## Sn2AuAg4In5 (Cm)
r2SCAN results
heat of formation: 0.01 eV/atom

## monoclinic Pb4SSe2Te (C2/m)
MACE-MPA-0 (machine-learned potential) results
heat of formation: -0.52 eV/atom